formula; space group; theory; remark; result
erbium gallium garnet (Er₃Ga₅O₁₂); -; HSE06; 4f levels left out; computed energy band gap 5.3 eV
Lu2MoO6; C2/c; r2SCAN shifted to the HSE06 gap; -; "refractive index at 589 nm for light polarized along b 2.17; refractive index at 589 nm at 11° to the c axis 2.25; 589 nm refractive index along an indicatrix axis inclined at 30° to a 2.30"
Ra₂CrN₃; P1̄; r2SCAN; -; mean atomic volume 19 Å^3/atom
Ag₂Zn₆Ga₃; P1̄; r2SCAN; -; mean atomic volume 16 Å^3/atom
Ti₃Ni₃Pt₂; Pmmm; r2SCAN; -; "Re εr at 633 nm wavelength 2.7; imaginary permittivity ε″ at 633 nm 32"
BiZnCoO₅; P2₁/c; r2SCAN+U; -; net magnetization 0.0 Bohr magnetons per atom
InTi₅Se₈; C2/m; r2SCAN; -; "worst-axis ρ0λ 215 ×10⁻¹⁶ Ω m²; degree of transport spin polarisation -20 %"
MgRh₂Ga₂; P4/mbm; r2SCAN; -; "Bader volume averaged over Mg sites 6.3 Å3; Bader volume averaged over Rh sites 20.4 Å3; Bader volume averaged over Ga sites 13.9 Å3"